First-principles data

- W3Re (P2/m), -1% biaxial strain in the (001) plane: DFT-PBEsol N(E) within ~0.2 eV of E_F 0.707 states/eV per atom, ⟨v_F⟩ 6.205 10⁵ m/s, strain energy per atom 5.691 meV/atom, mean biaxial stress (tension positive) -5.941 GPa
- HfTe2 (Pa-3): DFT-PBEsol calculated band-gap energy 0.00 eV